compound, space group, system, experiment, method, remark, result
SnCd4Ge3As8, C2, -, -, MS2, doubtful: it includes the strain energy of another functional's geometry, mixing enthalpy with respect to I-42d CdSnAs2 and I-42d CdGeAs2 4.716 meV per atom
Zn2MgSe2Te, P3m1, "neutral selenium vacancy (V_{Se}) (site 2 of 4), 48-atom cell, chemical potentials of the pure elements", -, PBEsol+D3, doubtful: it includes the strain energy of another functional's geometry, defect formation enthalpy ΔH_f 4.34 eV
ordered Hg0.75Zn0.25S, P-43m, "neutral zinc vacancy (V_{Zn}), 32-atom cell, chemical potentials of the pure elements", -, PBEsol+D3, doubtful: it includes the strain energy of another functional's geometry, defect formation enthalpy ΔH_f 3.69 eV
MnRb4Br6, R-3c, "neutral rubidium vacancy (V_{Rb}) (8-fold site), 44 atoms per supercell", -, HSE06, -, calculated widest DOS gap near the Fermi level E_F 4.188 eV; calculated E_LUMO − E_HOMO 0.059 eV; total magnetic moment per cell 19 μB; largest single-site spin moment (m_max) 4.640 μB
Sn2Ge8S2TeSe7, Pm, -, -, PET-OMat-S (machine-learned potential), -, Debye temperature from elastic constants 220.3 K
Co3Fe3Mn, R3m, "(11-20) slab, 3.7-Å-thick slab", -, MACE-MPA-0 (machine-learned potential), -, surface energy σ 2.45 J/m²
Ba2SnTe3, C2/c, "(001) surface, 9.0 Å film", -, HISS, -, calculated E_g 2.41 eV
Ta2CuO6, P-1, "(100) slab, 7.3-Å-thick slab", bulk Ta2CuO6 (phase not stated): band gap = 2.4 eV (approximate), r2SCAN+rVV10, not the ground state, calculated E_g 1.13 eV